Calculated properties

With DFT (PBEsol), we obtain for orthorhombic BrClCuLi4N [No. 44] (remark: without LO-TO splitting) a highest-frequency Γ mode without LO–TO splitting of 785 cm^-1. Calculations on tetragonal Al3As2P [No. 119] ((110) plane strained biaxially by +1.6%, remaining dimensions unchanged) with PET-OMat-S+D3(BJ) (machine-learned potential) (remark: without LO-TO splitting) yield a highest-frequency Γ mode without LO–TO splitting of 420 cm^-1. Calculations on tetragonal Bi4HgSn2Zn [No. 82] with DFT (PBEsol) (remark: without LO-TO splitting) yield a highest-frequency Γ mode without LO–TO splitting of 159 cm^-1. Calculations on Mg2HfZrRh4 [P4/mmm] with DFT (PBEsol) (remark: without LO-TO splitting) yield a highest-frequency Γ mode without LO–TO splitting of 325 cm^-1. With DFT (PBEsol), we obtain for LiLuNiSn [F-43m] (-1% biaxial strain in the (001) plane) (remark: without LO-TO splitting) a highest-frequency Γ mode without LO–TO splitting of 394 cm^-1. Calculations on cubic Ni4ZnZr [No. 216] (at 2.5 GPa) with DFT (r2SCAN) (remark: without LO-TO splitting) yield a highest-frequency Γ mode without LO–TO splitting of 396 cm^-1. With DFT (PBEsol), we obtain for tetragonal InRh2Sn [No. 123] (remark: without LO-TO splitting) a highest-frequency Γ mode without LO–TO splitting of 200 cm^-1. Calculations on trigonal AlGa4N6Sc [No. 156] with DFT (PBEsol) (remark: without LO-TO splitting) yield a highest-frequency Γ mode without LO–TO splitting of 780 cm^-1. With MACE-MPA-0 (machine-learned potential), we obtain for SiPtO4 [Cmmm] (remark: without LO-TO splitting) a highest-frequency Γ mode without LO–TO splitting of 799 cm^-1. Calculations on HfAl5 [Cmmm] with DFT (r2SCAN) (remark: without LO-TO splitting) yield a highest-frequency Γ mode without LO–TO splitting of 330 cm^-1. With DFT (PBEsol), we obtain for trigonal Ba2MgS3 [No. 164] (remark: without LO-TO splitting) a highest-frequency Γ mode without LO–TO splitting of 290 cm^-1. Calculations on rhombohedral O6PbSc2Sn [No. 146] with DFT (r2SCAN) (remark: without LO-TO splitting) yield a highest-frequency Γ mode without LO–TO splitting of 666 cm^-1.